| Formula | Symmetry | System | Theory | Remark | Result |
|---|---|---|---|---|---|
| BaGa2H2 | P-3m1 | (10-11) surface, ending in H over Ga | r2SCAN meta-GGA | - | tensile surface stress τ averaged over in-plane directions 0.2 N/m |
| Ba₂LaRuO₆ | R3̄ | (112̄0) facet, half a plane of O termination above O, from the bulk band edges | r2SCAN meta-GGA | - | electron affinity χ 3.83 eV |
| CaS₂O₆ | R3 | - | HSE06 hybrid DFT | - | calculated electronic band gap of a single layer 7.46 eV |
| Ti₃Rh₅ | Pbam | one rhodium and one titanium atom with their lattice sites swapped, charge: 0 | r2SCAN meta-GGA | - | site-exchange energy for two neighboring atoms 1.95 eV |
| Ba4CaMg | P4/mmm | (100) surface, ending in 2 Ba (out of Ba2Ca) over Ba2Mg | r2SCAN meta-GGA | - | WF 2.44 eV |
| Ni₂ScSbO₆ | R3 | (112̄0) facet, O termination above O, O and Ni₂ScSb, from the bulk band edges | r²SCAN+U | - | electron affinity χ 3.78 eV |
| forsterite (Mg₂SiO₄) | - | Va_Mg⁰ defect, 4a site (0, 0, 0), Mg-rich conditions | r2SCAN meta-GGA | - | defect formation energy (no ionic relaxation) 10.15 eV; total moment difference (final − initial) 2 μB |
| MnIr₈ | I4/mmm | (1 0 0) facet, half a plane of MnIr₂ termination above 3 Ir | r2SCAN meta-GGA | - | m_loc of the uppermost Mn sites 4.07 μB; m_loc of the uppermost Ir sites 0.24 μB |
| Mg6CdZnO8 | P4/mmm | interstitial H | r²SCAN with HSE06 band edges | - | (+/-) level relative to the valence band maximum 2.65 eV; (+/-) level's depth below the conduction band minimum 0.32 eV |
| SrZn₂ | Imma | (1 1 0) facet, half a plane of Sr termination above Zn | r2SCAN meta-GGA | - | tensile surface stress τ averaged over in-plane directions 0.2 N/m |
| monoclinic HfO₂ | - | Al_Hf-Si_Hf | PBE0 | - | (0/-) level relative to the valence band maximum 1.38 eV |
| C₁₉H₉F₆O₃P | R3̄c | - | r²SCAN+rVV10 with HSE06 band edges | - | p-type pinning level above the valence band edge 0.21 eV |
| α-quartz SiO2 | P3221 | Ga on Si's site next to interstitial Na | HSE06 hybrid DFT | - | (+/0) level relative to the valence band maximum 0.51 eV; (+/0) level's depth below the conduction band minimum 7.27 eV |
| Sb₂Te₅ | C2/m | - | r²SCAN+rVV10 | - | calculated electronic band gap 0.41 eV |
| ordered Hf₀.₅Zr₀.₅O₂ | Pc | Mg_Hf-Sr_Hf, alloy in an ordered configuration | HSE06 hybrid DFT | the host may rearrange around Mg_Hf–Sr_Hf(-2) | (0/2-) level relative to the valence band maximum 1.13 eV; (0/2-) level's depth below the conduction band minimum 4.46 eV; (2-/4-) level relative to the valence band maximum 2.01 eV; (2-/4-) level's depth below the conduction band minimum 3.58 eV |
| RhSbS₃ | Pnma | Rhᵢ defect, in the growth environment that most promotes this defect | r²SCAN with HSE06 band edges | further charges may be stable | defect formation energy at mid-gap 1.93 eV |
| Y6TeO12 | R-3 | Dy on Y's site, in the growth that favours it most | r²SCAN with HSE06 band edges | further charges may be stable | defect formation energy at mid-gap 0.07 eV |
| Rb2Cu2TiS4 | P42/mcm | S vacancy, in the growth that favours it most | r²SCAN with HSE06 band edges | further charges may be stable | formation energy at the VBM for charge state +2 1.18 eV; formation energy at the VBM for charge state +1 1.13 eV; formation energy at the VBM for charge state 0 2.77 eV |
| SrCaSi | Pnma | one calcium and one strontium atom with their lattice sites swapped, charge: 0 | r2SCAN meta-GGA | - | site-exchange energy for two neighboring atoms 0.39 eV |
| MnTi2Se6 | C2/m | - | r²SCAN+rVV10 | - | net magnetization 0.18 T; P(EF) 66 % |
| ordered Mg₀.₇₅Zn₀.₂₅O | P4̄3m | Va_Mg defect | r²SCAN with HSE06 band edges | - | zero-phonon line for electron capture in charge state -1 1.36 eV; E_rel (e⁻ capture at q = -1) 0.87 eV; mean phonon energy ħω for electron capture at q = -1 61 meV; lower bound on the HR factor for electron capture at charge -1 14.4; classical ΔEb for nonradiative electron capture at charge -1 0.07 eV |
| CaMgGe | Pnma | Ca on Mg's site, in the growth that favours it most | r²SCAN with HSE06 band edges | - | defect formation energy at mid-gap 0.34 eV |
| CdZn₂S₃ | Cc | (1 0 1) facet, S termination above CdZn₂S, from the bulk band edges | r2SCAN meta-GGA | - | electron affinity χ 4.05 eV |
| monoclinic CaGe₂O₅ | - | F_O defect, 4e position (0, 0.07, 0.25), grown under conditions most conducive to this defect | r²SCAN with HSE06 band edges | - | defect formation energy at mid-gap -0.06 eV |